When monoclinic K2Sr3Si3O10 (#15) is calculated with r²SCAN, the nearest neighbours (Si–O) is 1.60 Å, the nearest neighbours (Sr–O) is 2.44 Å and the nearest neighbours (K–O) is 2.75 Å.
When tetragonal YRuSi3 (#107) is calculated with r²SCAN, the nearest neighbours (Ru–Si) is 2.31 Å and the nearest neighbours (Y–Si) is 3.02 Å.
When cubic Ba2InRuO6 (#225) is calculated with r²SCAN, the nearest neighbours (Ru–O) is 1.96 Å, the nearest neighbours (In–O) is 2.15 Å and the nearest neighbours (Ba–O) is 2.91 Å.
We ran r²SCAN on orthorhombic KPdPu2S4 (#63) and found that its nearest neighbours (Pd–S) is 2.40 Å, its nearest neighbours (Pu–S) is 2.75 Å and its nearest neighbours (K–S) is 3.14 Å.
We ran r²SCAN on tetragonal MgNi2Zn (#123) and found that its nearest neighbours (Mg–Ni) is 2.54 Å and its nearest neighbours (Ni–Zn) is 2.54 Å.
When orthorhombic MgNiIn (#62) is calculated with r²SCAN, the nearest neighbours (Ni–In) is 2.55 Å and the nearest neighbours (Mg–Ni) is 2.61 Å.
When Ca8Zn2In (Imm2) is calculated with r²SCAN, the nearest neighbours (Ca–Zn) is 3.11 Å and the nearest neighbours (Ca–In) is 3.15 Å.
We ran r²SCAN on ZrV6Sn4 (R-3m) and found that its nearest neighbours (V–V) is 2.52 Å, its nearest neighbours (V–Sn) is 2.74 Å and its nearest neighbours (Zr–Sn) is 2.84 Å.